Simulation summary

1. rutile TiO2, Pd atom occupying a Ti lattice site, charge -2, spin 1, about D2h symmetry, nucleus: Ti with 6 O at 1.86 to 2.00 Å, 3.57 Å from the atom with the most spin, mean of 4 alike: DD-PBE0 on HSE06 geometries (remark: not checked against measurements) e²qQ/h of ⁴⁷Ti -28.1 MHz
2. tetragonal SrTiO3 [I4/mcm], Os on Ti's site, charge +1, spin 3/2, about C1 symmetry, nucleus: Ti with 6 O at 1.87 to 2.04 Å, 3.93 Å from the atom with the most spin, mean of 3 alike: HSE06 hybrid DFT (remark: not checked against measurements; some of the distortion may be the host's own) e²qQ/h of ⁴⁷Ti 9.25 MHz, ηQ 0.59